First-principles data

Compound; Space group; Case; Method; Remark; Heat of formation [eV/atom]
Ag2AlGaO4; #164; superlattice with a 1 + 1 repeat; RPA@r2SCAN; -; -1.82
CSi6Sn5; #5; -; N12; doubtful: it includes the strain energy of another functional's geometry; 0.30
K3YI6; R-3; -; rMS-RPBEl; -; -1.54
CdHg3S4; #215; -; PBEsol; -; -0.31
Cd2O8Sn3; #12; -; r²SCAN; -; -1.66
In2SeTe; #187; -; optPBE-vdW; -; -0.41
LuScGe2; Amm2; -; r²SCAN; -; -0.89
AlGaTaTi; #47; -; PBEsol; -; -0.34